Computed values

La2Pt4In5 (Fmmm) / r2SCAN / 5s-projected electron count per In site in the occupied bands: 1.0 / barycentre of the filled part of the In 5s band referenced to the Fermi energy: -6.32 eV / 5p-projected electron count per In site in the occupied bands: 2.2 / barycentre of the filled part of the In 5p band referenced to the Fermi energy: -3.34 eV
LaLu3S6 (P2_1/m, No. 11) / r2SCAN / 3p-projected electron count per S site in the occupied bands: 4.7 / DOS-weighted average of E − E_VBM over occupied S 3p states: -2.33 eV
I6SbSrTl (P312, No. 149) / r2SCAN+rVV10 / 6s-projected electron count per Tl site in the occupied bands: 2.0 / DOS-weighted average of E − E_VBM over occupied Tl 6s states: -4.19 eV / 6p-projected electron count per Tl site in the occupied bands: 1.0 / 5s-projected electron count per Sb site in the occupied bands: 2.0 / DOS-weighted average of E − E_VBM over occupied Sb 5s states: -8.31 eV / 5p-projected electron count per Sb site in the occupied bands: 2.4
AlSiY (Cmcm, No. 63) / r2SCAN / 4d-projected electron count per Y site in the occupied bands: 2.2 / barycentre of the filled part of the Y 4d band referenced to the Fermi energy: -2.38 eV / 3p-projected electron count per Al site in the occupied bands: 2.1 / barycentre of the filled part of the Al 3p band referenced to the Fermi energy: -3.99 eV / 3p-projected electron count per Si site in the occupied bands: 3.0 / barycentre of the filled part of the Si 3p band referenced to the Fermi energy: -2.98 eV
Ge2NiSc2 (P4/mbm, No. 127) / r2SCAN / 3d-projected electron count per Sc site in the occupied bands: 2.0 / barycentre of the filled part of the Sc 3d band referenced to the Fermi energy: -1.93 eV / 3d-projected electron count per Ni site in the occupied bands: 8.8 / barycentre of the filled part of the Ni 3d band referenced to the Fermi energy: -2.03 eV / 4s-projected electron count per Ge site in the occupied bands: 1.4 / barycentre of the filled part of the Ge 4s band referenced to the Fermi energy: -9.19 eV
C11H7ClFN3O (Cc, No. 9) / r2SCAN+rVV10 / 2p-projected electron count per N site in the occupied bands: 3.5 / DOS-weighted average of E − E_VBM over occupied N 2p states: -4.80 eV / 3p-projected electron count per Cl site in the occupied bands: 5.0 / DOS-weighted average of E − E_VBM over occupied Cl 3p states: -3.57 eV / 2p-projected electron count per F site in the occupied bands: 5.3 / DOS-weighted average of E − E_VBM over occupied F 2p states: -5.98 eV
AgIr4La8 (C2/m, No. 12) / r2SCAN / 4d-projected electron count per Ag site in the occupied bands: 9.8 / barycentre of the filled part of the Ag 4d band referenced to the Fermi energy: -5.24 eV
Cl6LiNpPb (P-31c, No. 163) / r2SCAN+U / 6s-projected electron count per Pb site in the occupied bands: 2.0 / DOS-weighted average of E − E_VBM over occupied Pb 6s states: -7.39 eV / 6p-projected electron count per Pb site in the occupied bands: 1.1 / 6d-projected electron count per Np site in the occupied bands: 1.6 / 5f-projected electron count per Np site in the occupied bands: 4.2 / DOS-weighted average of E − E_VBM over occupied Np 5f states: -0.35 eV
Al3Cu2HfIrZr2 (Amm2, No. 38) / r2SCAN / 5d-projected electron count per Hf site in the occupied bands: 3.0 / barycentre of the filled part of the Hf 5d band referenced to the Fermi energy: -2.10 eV / 4d-projected electron count per Zr site in the occupied bands: 3.1 / barycentre of the filled part of the Zr 4d band referenced to the Fermi energy: -1.91 eV / 5d-projected electron count per Ir site in the occupied bands: 8.1 / barycentre of the filled part of the Ir 5d band referenced to the Fermi energy: -3.25 eV
Fe4InTa (F-43m, No. 216) / r2SCAN / 5p-projected electron count per In site in the occupied bands: 2.7 / barycentre of the filled part of the In 5p band referenced to the Fermi energy: -3.83 eV
Ba3In4Ni4 (I-43m, No. 217) / r2SCAN / 5p-projected electron count per In site in the occupied bands: 2.6 / barycentre of the filled part of the In 5p band referenced to the Fermi energy: -1.94 eV
MgO4PRb (Pnma, No. 62) / r2SCAN / 4p-projected electron count per Rb site in the occupied bands: 6.0 / DOS-weighted average of E − E_VBM over occupied Rb 4p states: -8.99 eV / 3p-projected electron count per P site in the occupied bands: 1.0 / DOS-weighted average of E − E_VBM over occupied P 3p states: -4.62 eV / 2p-projected electron count per O site in the occupied bands: 5.2 / DOS-weighted average of E − E_VBM over occupied O 2p states: -2.34 eV
CeSe3TlZn (Cmcm, No. 63) / r2SCAN+rVV10 / 6s-projected electron count per Tl site in the occupied bands: 1.9 / DOS-weighted average of E − E_VBM over occupied Tl 6s states: -5.27 eV / 6p-projected electron count per Tl site in the occupied bands: 0.9 / 5d-projected electron count per Ce site in the occupied bands: 1.8 / 4f-projected electron count per Ce site in the occupied bands: 1.3 / DOS-weighted average of E − E_VBM over occupied Ce 4f states: -0.25 eV
O4SnW (Cmmm, No. 65) / r2SCAN / 5s-projected electron count per Sn site in the occupied bands: 0.6 / DOS-weighted average of E − E_VBM over occupied Sn 5s states: -9.75 eV / 5p-projected electron count per Sn site in the occupied bands: 0.8 / DOS-weighted average of E − E_VBM over occupied Sn 5p states: -7.74 eV / 5d-projected electron count per W site in the occupied bands: 3.7 / DOS-weighted average of E − E_VBM over occupied W 5d states: -4.87 eV
Ca2GaIr3 (R-3m, No. 166) / r2SCAN / 5d-projected electron count per Ir site in the occupied bands: 8.3 / barycentre of the filled part of the Ir 5d band referenced to the Fermi energy: -2.45 eV / 4s-projected electron count per Ga site in the occupied bands: 1.3 / barycentre of the filled part of the Ga 4s band referenced to the Fermi energy: -7.40 eV / 4p-projected electron count per Ga site in the occupied bands: 2.5 / barycentre of the filled part of the Ga 4p band referenced to the Fermi energy: -3.50 eV
C15H21Br3 (R3, No. 146) / r2SCAN+rVV10 / 2p-projected electron count per C site in the occupied bands: 3.2 / 1s-projected electron count per H site in the occupied bands: 0.7 / DOS-weighted average of E − E_VBM over occupied H 1s states: -5.07 eV / 4p-projected electron count per Br site in the occupied bands: 5.2 / DOS-weighted average of E − E_VBM over occupied Br 4p states: -1.68 eV